{"formula": "F7 H1 I1 Rb1", "sg": "#2", "xc": "r²SCAN", "hole mass (at 14° from the normal to the ab plane) [m_e]": 12, "hole mass (at 14° from [1−10]) [m_e]": 35}
{"formula": "MnRhP2 (manganese rhodium phosphide)", "sg": "#26", "xc": "r²SCAN", "elastic constant (C44) [GPa]": 108, "elastic constant (C55) [GPa]": 105, "elastic constant (C66) [GPa]": 83.7}
{"formula": "Ge1 La4 P1 S2", "sg": "#10", "xc": "r2SCAN+rVV10", "absorption of a small sphere in water (400 to 700 nm) [μm²/μm³]": 13, "absorption of a small sphere in water (700 to 1350 nm) [μm²/μm³]": 9.1}
{"formula": "KMnPuSe3 (potassium manganese plutonium selenide)", "sg": "#63", "xc": "r2SCAN+rVV10", "net magnetic moment [μB/atom]": 0.0}